First-principles data

Q: What does r2SCAN give for Y6ScS8 in Fm-3m?
A: The volume-normalized absorption cross section of a small nanosphere in water (400–700 nm) is 36 μm²/μm³ and the volume-normalized absorption cross section of a small nanosphere in water (700–1350 nm) is 16 μm²/μm³.

Q: What does r2SCAN give for CoPd4Cu in P4/mmm?
A: The volume-normalized absorption cross section of a small nanosphere in water (400–700 nm) is 17 μm²/μm³ and the volume-normalized absorption cross section of a small nanosphere in water (700–1350 nm) is 3.2 μm²/μm³.

Q: What does r2SCAN give for Sc6Ni5Ge in Immm?
A: The volume-normalized absorption cross section of a small nanosphere in water (400–700 nm) is 16 μm²/μm³ and the volume-normalized absorption cross section of a small nanosphere in water (700–1350 nm) is 11 μm²/μm³.

Task: estimate the r2SCAN result for La3Mg2Ga4 in C2/m.
Answer: volume-normalized absorption cross section of a small nanosphere in water (400–700 nm) 15 μm²/μm³ and volume-normalized absorption cross section of a small nanosphere in water (700–1350 nm) 5.4 μm²/μm³

Q: What does r2SCAN give for CePt in Cmcm?
A: The volume-normalized absorption cross section of a small nanosphere in water (400–700 nm) is 13 μm²/μm³ and the volume-normalized absorption cross section of a small nanosphere in water (700–1350 nm) is 9.6 μm²/μm³.

Q: What does r²SCAN+rVV10 give for Sr2Pd2Bi in C2/c?
A: The volume-normalized absorption cross section of a small nanosphere in water (400–700 nm) is 21 μm²/μm³ and the volume-normalized absorption cross section of a small nanosphere in water (700–1350 nm) is 6.5 μm²/μm³.

Task: estimate the r²SCAN+rVV10 result for ordered Zr2Te2.5Se0.5 in C2/m.
Answer: volume-normalized absorption cross section of a small nanosphere in water (400–700 nm) 20 μm²/μm³ and volume-normalized absorption cross section of a small nanosphere in water (700–1350 nm) 4.2 μm²/μm³

Q: What does r2SCAN give for La8PdAl2 in C2/m?
A: The volume-normalized absorption cross section of a small nanosphere in water (400–700 nm) is 15 μm²/μm³ and the volume-normalized absorption cross section of a small nanosphere in water (700–1350 nm) is 3.9 μm²/μm³.